DFT results

With scattering in proportion to the density of states in r²SCAN with spin-orbit coupling, we obtain for Hg₃TeS₂ [Imm2] (temperature: 300) a Seebeck coefficient without doping at 300 K, with scattering in proportion to the density of states of -157 μV/K. Calculations on TlGaAs₂ [Pmc2₁] (temperature: 300) with scattering in proportion to the density of states in r²SCAN with spin-orbit coupling yield a Seebeck coefficient without doping at 300 K, with scattering in proportion to the density of states of -178 μV/K. With scattering in proportion to the density of states in r²SCAN with spin-orbit coupling, we obtain for Hg₃Te₂S [Imm2] (temperature: 300) a Seebeck coefficient without doping at 300 K, with scattering in proportion to the density of states of -168 μV/K. Calculations on cubic terbium(III) hydride with scattering in proportion to the density of states in r²SCAN with spin-orbit coupling yield a Seebeck coefficient without doping at 300 K, with scattering in proportion to the density of states of 63 μV/K, a Seebeck coefficient with 10²⁰ electrons per cm³ at 300 K, with scattering in proportion to the density of states of 58 μV/K and a Seebeck coefficient with 10²⁰ holes per cm³ at 300 K, with scattering in proportion to the density of states of 67 μV/K. With scattering in proportion to the density of states in r²SCAN with spin-orbit coupling, we obtain for Li₃YBi₂ [P3̄m1] (temperature: 300) a Seebeck coefficient without doping at 300 K, with scattering in proportion to the density of states of 46 μV/K.